[r2SCAN] Fr2PoCl4Br2 (I4/mmm), neutral Br vacancy, 36-atom cell, from the pure elements: formation energy E_f = 2.0 eV
[HSE06] BaIrPdO6 (P312), neutral H interstitial, 27-atom cell, from the pure elements (remark: doubtful: it includes the strain energy of another functional's geometry): formation energy E_f = -1.5 eV
[MACE-MPA-0 (machine-learned potential)] Ta4Nb3V (P4/mmm), neutral Va_Nb center (14-fold site), 32-atom cell, chemical potentials of the pure elements: formation energy E_f = 2.8 eV
[MACE-MPA-0 (machine-learned potential)] InGa2P3 (Pmn2_1), neutral Ga_P center (next to 1 Ga and 3 In), 24-atom cell, chemical potentials of the pure elements: formation energy E_f = 1.4 eV